1. HfZrO₄ (No. 4), Cu atom occupying a Hf lattice site, an ordered alloy: HSE06 shortest Cu–O separation, defect charge +3 1.79 Å, distance of the Cu atom from the lattice site, charge +3 0.94 Å, shortest Cu–O separation, defect charge +1 1.90 Å, distance of the Cu atom from the lattice site, charge +1 0.46 Å, shortest Cu–O separation, defect charge -1 1.93 Å, distance of the Cu atom from the lattice site, charge -1 0.33 Å